Computed values

When Zn₄FeSc₂Ge₂ [I4/mmm] is calculated with r2SCAN meta-GGA, the energy of formation is -0.4 eV per atom.
We ran DFT (PBEsol) on AlGdH₆ [R3̄m] and found that its net moment is 0.9 μB per atom.
When CI₄ (tetraiodomethane) [I4̄2m] is calculated with B3LYP, the calculated smallest direct gap is 2.388 eV.
When CdAg₂SiSTe₃ [Cm] is calculated with HSE06 hybrid DFT (remark: doubtful: it includes the strain energy of another functional's geometry), the energy of formation is -0.3 eV per atom.
We ran r2SCAN meta-GGA on TiMn₂ZnO₆ [R3] (ε_biax = +0.75% in the (0001) plane) and found that its largest spin moment on one atom is 4.163 μB, its energy relative to the unstrained cell is 1.343 meV/atom and its mean in-plane stress, positive in tension is 2.824 GPa.
When LiKCsSb [P2₁/m] is calculated with DFT (PBEsol) (remark: doubtful), the mean electronic relative permittivity is 6.754 and the long-wavelength refractive index (mean over directions) is 2.599.
We ran MACE-MPA-0 (machine-learned potential) on V8CrRe [C2/m] and found that its volume is 13 Å³ per atom.
We ran DFT (PBEsol) on Ru₆Nb₂Ta₃Ni [P4mm] and found that its elastic constant C33 is 263.4 GPa, its elastic constant C44 is 84.16 GPa, its Poisson's ratio (Hill average) is 0.383, its longitudinal speed of sound in a polycrystal is 5.122 km/s, its transverse speed of sound in a polycrystal is 2.229 km/s and its elastic Debye temperature is 304.2 K.
Experimentally, U3O8 (α, Amm2) has a formation enthalpy of -854.1 kcal/mol (298 K, combustion calorimetry). We ran BEEF-vdW on U3O8 [Cmmm] (started as C222) (remark: doubtful: it includes the strain energy of another functional's geometry) and found that its energy of formation is -3.3 eV per atom.
When ScCsH₂P₂O₈ [P2₁/c] is calculated with HSE06 hybrid DFT, the calculated band gap is 7.1 eV.
We ran PBEsol+DMFT on PdScNS [P4/mmm] and found that its largest lasting moment of a d shell in the paramagnet is 0.059 μB, its largest instantaneous moment of a d shell is 0.910 μB and its mass enhancement of the quasiparticles is 1.080.
We ran r²SCAN+rVV10 on Li₂TeS₄ [I4̄2m] and found that its calculated band gap is 2.0 eV.